According to PBEsol, Hf at the (10-12)[1-210] symmetric tilt grain boundary of hcp Ru (Γ = 1/0.69 atoms/nm²) (remark: the same calculation in r2SCAN missed its lab check) has a segregation energy from a substitutional site in bulk Ru (negative if bound) (most stable site) of -0.93 eV.